Calculated properties

* trigonal MgSnF6 in P-31c: r2SCAN+rVV10 volumetric mass density 4.34 g/cm³, E_hull (compound itself excluded from the hull) 7 meV per atom, cohesive energy Ec 4.50 eV/atom
* monoclinic Cu8Cd3AlSn3MoSe12S4 in Pm: DFT (r2SCAN) atomic volume 23.1 Å^3/atom
* orthorhombic Cs2InO2 in Ibam: r2SCAN+rVV10 ΔHf -1.23 eV/atom
* trigonal Al4N5H3 in P3: DFT (r2SCAN) volumetric mass density 2.68 g/cm³, E_hull (compound itself excluded from the hull) 35 meV per atom, cohesive energy Ec 4.94 eV/atom
* orthorhombic Mo2GaN in Cmcm: DFT (r2SCAN) ΔHf -0.21 eV/atom
* Hg2NiF6 in P-3: r2SCAN+U+rVV10 bulk modulus B0 95 GPa
* orthorhombic LiMg2NiO4 in Cmce: r2SCAN+U atomic volume 8.8 Å^3/atom
* rhombohedral Na3BO3 in R-3c, (01-12) facet: G₀W₀@r2SCAN, with the vacuum from r2SCAN G0W0 ionization potential of the most stable surface 6.37 eV, depth of the G0W0 quasiparticle conduction band edge below the vacuum level 0.42 eV
* rhombohedral HgCdIn6Ge6Sb2O28 in R-3m: DFT (r2SCAN) ΔHf -1.70 eV/atom
* RbNa2 in Fd-3m: DFT (r2SCAN) atomic volume 53.6 Å^3/atom
* trigonal FeAsO4 in P3_121: r2SCAN+rVV10 bulk modulus B0 28 GPa
* tetragonal Th2GeSe in I4_1/amd, (101) facet: r2SCAN+rVV10 surface energy 1.26 J m⁻²
* orthorhombic La3Mg3HfTaO12 in Fddd: hybrid DFT (HSE06) calculated band gap Eg 5.90 eV
* rhombohedral La5Nd2O10 in R-3m: DFT (r2SCAN) (remark: 4f levels left out) calculated band gap Eg 0.00 eV
* hexagonal K2Sc6Te9 in P6_3/mcm: r2SCAN+rVV10 total magnetic moment per atom 0.00 Bohr magnetons per atom
* InGaTe2 in P63mc: hybrid DFT (HSE06) total magnetic moment per atom 0.00 Bohr magnetons per atom